DD-r2SCANH run on triclinic I6PdSe2 (space group P-1, No. 2), at 4 GPa finished: calculated lowest direct bandgap = 0.790 eV
HSE06 run on tetragonal ordered Cs0.5Na0.5Cl (space group P4/nmm, No. 129) finished: calculated lowest direct bandgap = 6.104 eV
HSE06 run on orthorhombic ordered Zn0.2Hg0.8S0.2Se0.8 (space group Imm2, No. 44), on the lattice of ZnCd4SSe4 finished: calculated lowest direct bandgap = 0.274 eV
HSE06 run on trigonal InN3ScY (space group P3m1, No. 156), -2.25% biaxial strain in the (10-10) plane, other dimensions held finished: calculated lowest direct bandgap = 3.066 eV